a-InGaZnO4 at a low density of 5.24 g/cm³, In atom (neighbours O at 2.05, 2.10, 2.21, 2.24, 2.25 and 2.50 Å; nearest metal Ga at 3.08 Å; 5.94 Å from the defect) at an O vacancy with one H 2.5 Å away (charge 0; as H on metal; the missing O was bonded to 1 In, 1 Ga and 1 Zn; the metals nearest to the vacant site are In at 2.0 Å, Zn at 2.2 Å, In at 2.6 Å, Ga at 3.1 Å and Zn at 3.1 Å)
functional: LAK on r2SCAN geometries
remark: not checked against measurements; a learned potential made the glass; the isotropic part lacks core polarization; this form is never the stable one in HSE06
a_iso(¹¹⁵In): 28.0 MHz
smallest-magnitude principal value of the ¹¹⁵In hyperfine tensor: 27.3 MHz
A_mid(¹¹⁵In) (hyperfine principal value of intermediate magnitude): 27.4 MHz
¹¹⁵In hyperfine interaction along the principal axis of strongest coupling: 29.2 MHz